* Ti₃CTe (Cmcm, orthorhombic): r2SCAN+rVV10 volume 15.2 Å³/atom
* Ca3MoO5 (C2/c): r2SCAN meta-GGA volume 13.0 Å³/atom
* AcFeO₃ (Imma, orthorhombic): r2SCAN meta-GGA volume 12.6 Å³/atom
* SrTa₂S₆ (P-31m, trigonal), ISPIN = 1: r2SCAN meta-GGA volume 24.9 Å³/atom
* LaZnSiSb (P1, triclinic): r2SCAN+rVV10 volume 26.1 Å³/atom
* BaY2Mg2C3 (P-1): r2SCAN meta-GGA volume 23.1 Å³/atom
* Ca₃CTe (C2/m, monoclinic): r2SCAN meta-GGA volume 31.0 Å³/atom
* Sr₂FeAuS₄ (Pmc2₁, orthorhombic): r2SCAN meta-GGA volume 24.0 Å³/atom
* HfMn₂C₂ (P-3m1, trigonal): r2SCAN meta-GGA volume 10.7 Å³/atom
* MoCoPd3P5 (P21): r2SCAN+rVV10 volume 14.9 Å³/atom
* NbV₂In (Fm-3m, cubic): r2SCAN meta-GGA volume 16.9 Å³/atom
* Cs₂Mn₂InAsF₆ (C222₁, orthorhombic): r2SCANh volume 18.1 Å³/atom
* Fe2GaAl5 (Cmmm), no spin: r2SCAN meta-GGA volume 15.3 Å³/atom
* CoNb₄SiTe₂Se₂ (Ibam, orthorhombic): r2SCAN+rVV10 volume 22.4 Å³/atom
* NaTiHg (Pmmn, orthorhombic): r2SCAN meta-GGA volume 22.4 Å³/atom
* Cs3Ag3Bi2 (R-3m): r2SCAN meta-GGA volume 39.0 Å³/atom